Computed values

MgSn₅O₆ (space group P4mm) (+2.25% isotropic strain within the (001) plane) was studied in SCAN, where its mean electron mass equals 0.37 m_e. Within LDA, Sn7Se6Te (space group C2/m) is found to have a volume of 26.3 Å³/atom. Within PBEsol+U, FeScLa₂O₆ (space group R3̄) (under 10 GPa) is found to have a net moment of 0.50 μB/atom. Within HSE06@PBE, HfZrSnGeO8 (space group Pm) (-0.5% uniaxial strain along [001]) is found to have a calculated band gap of 3.87 eV. AlGa₅P₆ (space group Cm) (-2% isotropic strain within the (001) plane) was studied in PBEsol, where its hole mass (harmonic mean over directions) equals 0.242 m_e, its energy relative to the unstrained cell equals 10.56 meV/atom and its mean in-plane stress, positive in tension equals -4.173 GPa. AlGaN₂ (space group Cm) was studied in HSE06, where its calculated smallest direct gap equals 4.409 eV. MnCoB2 (space group Amm2) was studied in PET-OMat-S (machine-learned potential), where its energy of formation equals -0.40 eV/atom. Within PBE, InAlNa₂Si₄O₁₂ (space group C2) (+1.2% isotropic strain within the (001) plane) is found to have a mean electron mass of 0.45 m_e. Within r2SCAN, Ba₃AsPO₈ (space group R3m) (uniaxially strained by +4.5% along [0001], zero transverse strain) is found to have a mean distance to the nearest neighbour of 1.884 Å, a shortest distance from O to its first shell of neighbours of 1.544 Å and a longest distance from O to its first shell of neighbours of 1.708 Å. M'-type TaLuO₄ (uniaxially strained by +2% along [010], zero transverse strain) was studied in PBEsol, where its calculated smallest direct gap equals 4.351 eV. SiSn (space group Pm-3m) was studied in LAK, where its density of states within about 0.2 eV of the Fermi level equals 0.491 states/eV per atom, its mean Fermi velocity equals 15.36 10⁵ m/s and its energy relative to the I-4m2 structure equals 231.2 meV/atom. Within GFN1-xTB (tight binding), Ti₄CN₃ (space group Pmmm) is found to have a lowest optical phonon at the zone centre (negative if imaginary) of 93.83 cm⁻¹. Within GLLB-SC, ZrSi₃O₈ (space group Fmm2) (+3% isotropic strain within the (100) plane) (remark: doubtful) is found to have a hole mass (harmonic mean over directions) of 2.154 m_e. Within PBE+U, Cr₂NaF₇ (space group C2/c) is found to have a net moment of 0.00 μB/atom. Within LDA, InAlSc₈N₁₀ (space group P2/m) ((001) biaxial strain, ε_∥ = +4.5%, ε_⊥ = 0) (remark: doubtful: the gap is so narrow that the bands may be inverted) is found to have a mean electron mass of 0.34 m_e. Within HSE06, In₄PAs₃ (space group Amm2) is found to have a calculated band gap of 0.88 eV.